Relaxed structures from a DFT study of HfO2 (Pca21); polar orthorhombic structure, axes b < c < a, in shear on (001) along [100]

They can include metastable forms, forms that only their symmetry keeps from distorting, and reference structures, such as a clean host or a free molecule. Many lattices were held, and may come from another functional.

The crystal (HfO2), relaxed in r2SCAN with its shear strain held at 1.4% and its other strains free:
{"group": "Pc", "cell": {"a": 5.053, "b": 5.026, "c": 5.237, "beta": 90.8}, "sites": [["Hf", "2a", 0.2517, 0.2681, 0.4671], ["Hf", "2a", 0.7509, 0.2666, 0.0329], ["O", "2a", 0.0014, 0.4604, 0.7328], ["O", "2a", 0.3901, 0.0711, 0.1334], ["O", "2a", 0.5014, 0.4609, 0.7658], ["O", "2a", 0.8905, 0.0705, 0.368]]}

The crystal (HfO2), relaxed in r2SCAN with its shear strain held at 3.5% and its other strains free:
{"group": "Pc", "cell": {"a": 5.059, "b": 5.027, "c": 5.24, "beta": 92.0}, "sites": [["Hf", "2a", 0.2517, 0.2691, 0.4671], ["Hf", "2a", 0.7495, 0.2649, 0.0329], ["O", "2a", 0.0009, 0.461, 0.7303], ["O", "2a", 0.391, 0.0704, 0.1354], ["O", "2a", 0.501, 0.4621, 0.7658], ["O", "2a", 0.892, 0.069, 0.3684]]}

The crystal (HfO2), relaxed in r2SCAN with its shear strain held at 5.25% and its other strains free:
{"group": "Pc", "cell": {"a": 5.067, "b": 5.028, "c": 5.245, "beta": 93.0}, "sites": [["Hf", "2a", 0.2515, 0.2299, 0.9672], ["Hf", "2a", 0.7477, 0.2371, 0.5331], ["O", "2a", 0.0003, 0.0375, 0.2272], ["O", "2a", 0.3924, 0.431, 0.6378], ["O", "2a", 0.5003, 0.0367, 0.2663], ["O", "2a", 0.8938, 0.4329, 0.8685]]}

The crystal (HfO2), relaxed in r2SCAN with its shear strain held at 6.12% and its other strains free:
{"group": "Pc", "cell": {"a": 5.073, "b": 5.029, "c": 5.249, "beta": 93.49}, "sites": [["Hf", "2a", 0.2511, 0.2708, 0.4672], ["Hf", "2a", 0.7463, 0.2613, 0.0332], ["O", "2a", 0.3936, 0.0676, 0.1397], ["O", "2a", 0.4998, 0.4642, 0.767], ["O", "2a", 0.8952, 0.0657, 0.3683], ["O", "2a", 0, 0.464, 0.7245]]}

The crystal (HfO2), relaxed in r2SCAN with its shear strain held at 7.88% and its other strains free:
{"group": "Pc", "cell": {"a": 5.09, "b": 5.032, "c": 5.278, "beta": 94.49}, "sites": [["Hf", "2a", 0.2491, 0.2265, 0.9674], ["Hf", "2a", 0.7397, 0.2453, 0.5348], ["O", "2a", 0.3982, 0.4392, 0.6472], ["O", "2a", 0.4989, 0.0331, 0.2708], ["O", "2a", 0.9002, 0.4399, 0.8679], ["O", "2a", 0, 0.0274, 0.212]]}

The crystal (HfO2), relaxed in r2SCAN with its shear strain held at 7% and its other strains free:
{"group": "Pc", "cell": {"a": 5.08, "b": 5.03, "c": 5.256, "beta": 93.99}, "sites": [["Hf", "2a", 0.2506, 0.2716, 0.4673], ["Hf", "2a", 0.7444, 0.2594, 0.0336], ["O", "2a", 0.3951, 0.0658, 0.1419], ["O", "2a", 0.4993, 0.4651, 0.768], ["O", "2a", 0.8969, 0.0639, 0.3682], ["O", "2a", 0.9997, 0.4661, 0.7211]]}

The crystal (HfO2), relaxed in r2SCAN with its shear strain held at 7.44% and its other strains free:
{"group": "Pc", "cell": {"a": 5.084, "b": 5.031, "c": 5.262, "beta": 94.24}, "sites": [["Hf", "2a", 0.2502, 0.2722, 0.4673], ["Hf", "2a", 0.7431, 0.2581, 0.0338], ["O", "2a", 0.3961, 0.0644, 0.1435], ["O", "2a", 0.4991, 0.4658, 0.7687], ["O", "2a", 0.8979, 0.0627, 0.3681], ["O", "2a", 0.9996, 0.4677, 0.7186]]}

The crystal (HfO2), relaxed in PBEsol with its shear strain held at 1.4% and its other strains free:
{"group": "Pc", "cell": {"a": 5.04, "b": 5.017, "c": 5.225, "beta": 90.8}, "sites": [["Hf", "2a", 0.2527, 0.2684, 0.4668], ["Hf", "2a", 0.7519, 0.2671, 0.0331], ["O", "2a", 0.0009, 0.459, 0.7342], ["O", "2a", 0.3895, 0.0725, 0.1326], ["O", "2a", 0.501, 0.46, 0.7646], ["O", "2a", 0.89, 0.0718, 0.3687]]}

The crystal (HfO2), relaxed in PBEsol with its shear strain held at 3.5% and its other strains free:
{"group": "Pc", "cell": {"a": 5.046, "b": 5.018, "c": 5.226, "beta": 92.0}, "sites": [["Hf", "2a", 0.2527, 0.2694, 0.4668], ["Hf", "2a", 0.7507, 0.2656, 0.0331], ["O", "2a", 0.0004, 0.4593, 0.7322], ["O", "2a", 0.3903, 0.0719, 0.1345], ["O", "2a", 0.5005, 0.4613, 0.7644], ["O", "2a", 0.8913, 0.0704, 0.3691]]}

The crystal (HfO2), relaxed in PBEsol with its shear strain held at 7% and its other strains free:
{"group": "Pc", "cell": {"a": 5.067, "b": 5.023, "c": 5.235, "beta": 93.99}, "sites": [["Hf", "2a", 0.2518, 0.2713, 0.4669], ["Hf", "2a", 0.7467, 0.2611, 0.0329], ["O", "2a", 0.3943, 0.0679, 0.1404], ["O", "2a", 0.4987, 0.4648, 0.7659], ["O", "2a", 0.896, 0.0659, 0.3684], ["O", "2a", 0.9986, 0.4623, 0.7254]]}

The crystal (HfO2), relaxed in PBEsol with its shear strain held at 5.25% and its other strains free:
{"group": "Pc", "cell": {"a": 5.054, "b": 5.02, "c": 5.229, "beta": 93.0}, "sites": [["Hf", "2a", 0.2525, 0.2701, 0.4668], ["Hf", "2a", 0.7492, 0.2639, 0.0329], ["O", "2a", 0.3918, 0.0706, 0.1368], ["O", "2a", 0.4998, 0.4628, 0.7649], ["O", "2a", 0.8932, 0.0686, 0.3689], ["O", "2a", 0.9996, 0.4601, 0.7297]]}

The crystal (HfO2), relaxed in PBEsol with its shear strain held at 6.12% and its other strains free:
{"group": "Pc", "cell": {"a": 5.06, "b": 5.021, "c": 5.232, "beta": 93.49}, "sites": [["Hf", "2a", 0.2522, 0.2707, 0.4669], ["Hf", "2a", 0.7481, 0.2626, 0.0329], ["O", "2a", 0.3929, 0.0694, 0.1384], ["O", "2a", 0.4993, 0.4637, 0.7653], ["O", "2a", 0.8944, 0.0674, 0.3688], ["O", "2a", 0.9992, 0.4611, 0.7277]]}

The crystal (HfO2), relaxed in PBEsol with its shear strain held at 8.75% and its other strains free:
{"group": "Pc", "cell": {"a": 5.085, "b": 5.027, "c": 5.267, "beta": 94.97}, "sites": [["Hf", "2a", 0.2494, 0.2746, 0.4673], ["Hf", "2a", 0.7386, 0.253, 0.0343], ["O", "2a", 0.4, 0.0594, 0.1499], ["O", "2a", 0.4975, 0.4682, 0.7702], ["O", "2a", 0.9022, 0.0594, 0.3675], ["O", "2a", 0.9983, 0.4726, 0.7107]]}

The crystal (HfO2), relaxed in PBEsol with its shear strain held at 8.32% and its other strains free:
{"group": "Pc", "cell": {"a": 5.079, "b": 5.025, "c": 5.249, "beta": 94.74}, "sites": [["Hf", "2a", 0.2507, 0.273, 0.4672], ["Hf", "2a", 0.7427, 0.2571, 0.0334], ["O", "2a", 0.3974, 0.0638, 0.1453], ["O", "2a", 0.4978, 0.4668, 0.768], ["O", "2a", 0.8994, 0.0624, 0.368], ["O", "2a", 0.998, 0.4669, 0.7182]]}

The crystal (HfO2), relaxed in PBEsol with its shear strain held at 7.88% and its other strains free:
{"group": "Pc", "cell": {"a": 5.074, "b": 5.024, "c": 5.243, "beta": 94.49}, "sites": [["Hf", "2a", 0.2512, 0.2722, 0.4671], ["Hf", "2a", 0.7444, 0.2588, 0.0331], ["O", "2a", 0.3961, 0.0656, 0.1433], ["O", "2a", 0.4981, 0.466, 0.7671], ["O", "2a", 0.898, 0.0638, 0.3682], ["O", "2a", 0.9982, 0.4648, 0.7213]]}

The crystal (HfO2), relaxed in RPBE with its shear strain held at 1.4% and its other strains free:
{"group": "Pc", "cell": {"a": 5.136, "b": 5.099, "c": 5.339, "beta": 90.8}, "sites": [["Hf", "2a", 0.2488, 0.233, 0.967], ["Hf", "2a", 0.7474, 0.2359, 0.5335], ["O", "2a", 0.3949, 0.4348, 0.637], ["O", "2a", 0.4997, 0.035, 0.2734], ["O", "2a", 0.8952, 0.4353, 0.8651], ["O", "2a", 0.9999, 0.0339, 0.224]]}

The crystal (HfO2), relaxed in RPBE with its shear strain held at 2.45% and its other strains free:
{"group": "Pc", "cell": {"a": 5.139, "b": 5.099, "c": 5.346, "beta": 91.4}, "sites": [["Hf", "2a", 0.2488, 0.232, 0.9671], ["Hf", "2a", 0.7461, 0.2375, 0.5339], ["O", "2a", 0.0001, 0.0323, 0.2213], ["O", "2a", 0.3954, 0.4356, 0.6383], ["O", "2a", 0.4996, 0.0347, 0.2737], ["O", "2a", 0.8961, 0.4364, 0.8656]]}

The crystal (HfO2), relaxed in RPBE with its shear strain held at 2.98% and its other strains free:
{"group": "Pc", "cell": {"a": 5.14, "b": 5.099, "c": 5.351, "beta": 91.71}, "sites": [["Hf", "2a", 0.2486, 0.2315, 0.9672], ["Hf", "2a", 0.7451, 0.2386, 0.5343], ["O", "2a", 0.0003, 0.0309, 0.2193], ["O", "2a", 0.3958, 0.4363, 0.6393], ["O", "2a", 0.4995, 0.0345, 0.2742], ["O", "2a", 0.8967, 0.4372, 0.8658]]}

The crystal (HfO2), relaxed in RPBE with its shear strain held at 3.94% and its other strains free:
{"group": "Pc", "cell": {"a": 5.146, "b": 5.1, "c": 5.368, "beta": 92.25}, "sites": [["Hf", "2a", 0.2479, 0.2301, 0.9671], ["Hf", "2a", 0.7423, 0.2415, 0.5355], ["O", "2a", 0.0011, 0.0268, 0.2134], ["O", "2a", 0.397, 0.4386, 0.6418], ["O", "2a", 0.4996, 0.0336, 0.276], ["O", "2a", 0.8982, 0.4394, 0.8662]]}

The crystal (HfO2), relaxed in RPBE with its shear strain held at 3.5% and its other strains free:
{"group": "Pc", "cell": {"a": 5.143, "b": 5.1, "c": 5.357, "beta": 92.0}, "sites": [["Hf", "2a", 0.2483, 0.2309, 0.9672], ["Hf", "2a", 0.7439, 0.2399, 0.5347], ["O", "2a", 0.0004, 0.0292, 0.2168], ["O", "2a", 0.3965, 0.4373, 0.6405], ["O", "2a", 0.4994, 0.0341, 0.2749], ["O", "2a", 0.8975, 0.4383, 0.866]]}
